## WMo<sub>2</sub>Si<sub>6</sub>(001) surface [C222], 6.6-Å-thick slab
PET-OMAD-S+D3(BJ) (machine-learned potential) results
surface energy: 2.83 J/m²

## ordered In<sub>0.5</sub>Ga<sub>0.5</sub>Sb(100) surface [Pmn2<sub>1</sub>], 6.6-Å-thick slab
MACE-MPA-0+D3(BJ) (machine-learned potential) results
surface energy: 0.55 J/m²

## vanadium aluminium carbide MAX phase(11-20) surface, 5.8-Å-thick slab
PBEsol results
surface energy: 3.13 J/m²

## ordered HgSe<sub>0.4</sub>Te<sub>0.6</sub>(11-20) surface [R3m], 9.2-Å-thick slab
r2SCAN+D3(BJ) results
remark: doubtful: it includes the strain energy of another functional's geometry
surface energy: 0.23 J/m²

## PbCdSeTe(11-20) surface [R3m], 4.2-Å-thick slab
LDA results
surface energy: 0.29 J/m²

## β-gallia(100) surface, 6.1-Å-thick slab
RPBE results
remark: doubtful: it includes the strain energy of another functional's geometry
surface energy: 0.36 J/m²

## In5P3As2 [R3m], (11-20) surface, 4.2 Å film
PET-OMat-S (machine-learned potential) results
surface energy: 0.42 J/m²

## ordered In<sub>0.6</sub>Ga<sub>0.4</sub>Sb(100) surface [C2], 15.1-Å-thick slab
PBE results
remark: doubtful: it includes the strain energy of another functional's geometry
surface energy: 0.50 J/m²